DFT results

Cu₂LaSi₂ in I4/mmm | PBEsol | density of states within about 0.2 eV of the Fermi level: 0.282 states/eV per atom
Hf3Nb3C4 in P3m1, at 5 GPa | LDA | density of states within about 0.2 eV of the Fermi level: 0.506 states/eV per atom
BiPtDy in F4̄3m | r2SCAN | density of states within about 0.2 eV of the Fermi level: 2.522 states/eV per atom | mean Fermi velocity: 0.492 10⁵ m/s | spin polarisation near the Fermi level: -94.50 % | largest spin moment on one atom: 4.856 μB
Cu₂NiIr in Pmm2 | r2SCAN | density of states within about 0.2 eV of the Fermi level: 1.120 states/eV per atom | mean Fermi velocity: 2.547 10⁵ m/s
GaAuLi₂ in F4̄3m | r2SCAN | density of states within about 0.2 eV of the Fermi level: 0.282 states/eV per atom | mean Fermi velocity: 10.87 10⁵ m/s
PbCdAs₂ in P4̄m2, under 8 GPa | SCAN | density of states within about 0.2 eV of the Fermi level: 0.095 states/eV per atom
OsNbO₄ in Cmmm, -1% [100] uniaxial strain | PBEsol | density of states within about 0.2 eV of the Fermi level: 0.576 states/eV per atom
GaReBe₄ in F4̄3m, +2% [111] uniaxial strain | vdW-DF | density of states within about 0.2 eV of the Fermi level: 0.526 states/eV per atom